First-principles data

formula & case & method & remark & result \\
\hline
polar o-Hf0.5Zr0.5O2 with 6.25% of the cations replaced by Ag and 4.69% of the O sites left vacant as compensation & unstressed, one Hf15Zr15Ag2O61 special quasi-random structure, single-domain, long axis labelled 1, positive 3 along the polarization relative to the fluorite parent phase & r²SCAN & not checked against measurements & elastic tensor component C11 283 GPa; elastic tensor component C22 362 GPa; elastic tensor component C33 379 GPa; elastic tensor component C23 129 GPa; elastic tensor component C13 107 GPa; elastic tensor component C12 131 GPa \\
wurtzite ZnS doped with 16.7% Cd on the cation sites & no applied stress, one SQS realization with cell contents Zn40Cd8S48, uniformly poled (one domain) & LDA & not checked against measurements & elastic tensor component C11 127 GPa; elastic tensor component C12 64 GPa; elastic tensor component C13 52 GPa; elastic tensor component C33 150 GPa; elastic tensor component C44 27 GPa \\
wurtzite GaN with 25% Zn and 25% Ge on the cation sublattice & no applied stress, one SQS realization with cell contents Ga24Zn12Ge12N48, uniformly poled (one domain) & LDA & not checked against measurements & elastic tensor component C11 337 GPa; elastic tensor component C12 132 GPa; elastic tensor component C13 100 GPa; elastic tensor component C33 385 GPa; elastic tensor component C44 87 GPa \\
polar orthorhombic (Pca21) Hf0.5Zr0.5O2 with La on 6.25% of the cation sites and W on 3.12% of the cation sites & stress-free, one quasi-random Zr15Hf14La2WO64 cell, single domain, axis 1 the long one and 3 along the polarization as counted from fluorite & GGA-PBEsol & not checked against measurements & elastic tensor component C11 326 GPa; elastic tensor component C22 365 GPa; elastic tensor component C33 353 GPa; elastic tensor component C23 126 GPa; elastic tensor component C13 106 GPa; elastic tensor component C12 133 GPa \\
HfO2 in the polar orthorhombic Pca2_1 structure with Se substituted on 1.56% of the anion sites & fully relaxed Hf32O63Se supercell, single-domain, x_1 along the long axis and x_3 along P, with P referenced to fluorite & GGA-PBEsol & not checked against measurements & elastic tensor component C11 379 GPa; elastic tensor component C22 380 GPa; elastic tensor component C33 370 GPa; elastic tensor component C23 129 GPa; elastic tensor component C13 113 GPa; elastic tensor component C12 154 GPa \\
polar orthorhombic (Pca21) Hf0.25Zr0.75O2 with Ba on 3.12% of the cation sites and compensating vacancies on 1.56% of the O sites & stress-free, one quasi-random Zr24Hf7BaO63 cell, single domain, axis 1 the long one and 3 along the polarization as counted from fluorite & r2SCAN+rVV10 & not checked against measurements & elastic tensor component C11 363 GPa; elastic tensor component C22 356 GPa; elastic tensor component C33 357 GPa; elastic tensor component C23 116 GPa; elastic tensor component C13 106 GPa; elastic tensor component C12 136 GPa \\
polar o-ZrO2 with 6.25% of the cations replaced by Tm and 1.56% of the O sites left vacant as compensation & unstressed, one Zr30Tm2O63 special quasi-random structure, single-domain, long axis labelled 1, positive 3 along the polarization relative to the fluorite parent phase & r²SCAN & not checked against measurements & elastic tensor component C11 340 GPa; elastic tensor component C22 375 GPa; elastic tensor component C33 375 GPa; elastic tensor component C23 126 GPa; elastic tensor component C13 105 GPa; elastic tensor component C12 136 GPa \\
La,Gd-codoped polar orthorhombic (Pca2_1) Hf0.5Zr0.5O2 with La on 6.25% and Gd on 6.25% of the cation sites and compensating vacancies on 3.12% of the O sites & unstressed, one Hf14Zr14La2Gd2O62 special quasi-random structure, single-domain, long axis labelled 1, positive 3 along the polarization relative to the fluorite parent phase & r²SCAN & not checked against measurements & elastic tensor component C11 306 GPa; elastic tensor component C22 358 GPa; elastic tensor component C33 364 GPa; elastic tensor component C23 129 GPa; elastic tensor component C13 108 GPa; elastic tensor component C12 129 GPa \\